DFT results

| crystal | system | method | remark | core-level O 1s binding energy (from the vacuum level of the adsorbate-free surface, calibrated to one measured line) [eV] | core-level O 1s binding-energy shift (relative to the substrate's own line) [eV] |
|---|---|---|---|---|---|
| hydroxylated α-cristobalite SiO2(101) (single silanols, 4.9 OH/nm²) | surface O atom (bonded to Si, and to Ir of the adsorbate; accepting an H bond from O; 0.5 Å below the adsorbate-free surface's top heavy atom) beside the adsorbed product of the step O-H* + Ir(EtCp)(cod) → O-Ir(cod)* + EtCpH (cod = 1,5-cyclooctadiene), surface coverage 0.61 nm⁻² | PBEsol ΔSCF on r²SCAN+rVV10 geometries | its lab check passed, but had no case like this; the product may have lower forms | 536.05 | -1.90 |